Simulation summary

compound & space group & functional & remark & lowest plasmon energy for the most conductive or the average polarisation [eV] \\
\hline
Ho$_{6}$Cu$_{16}$Al$_{7}$ & Fm$\bar{3}$m & r2SCAN, for the best-conducting or the mean polarisation & above a zero of ε1 at 3.33 eV that is too damped to count & 14.92 \\